DFT results

| Crystal | Case | Method | Remark | E$_{seg}$ at the most stable site vs. the same site type in bulk NiAl (negative if bound) [eV] |
|---|---|---|---|---|
| CsCl-type NiAl Σ3 (111)[1-10] symmetric tilt boundary with Mo replacing Al | solute coverage 1.76 atoms/nm² | r2SCAN | not checked against measurements | -0.80 |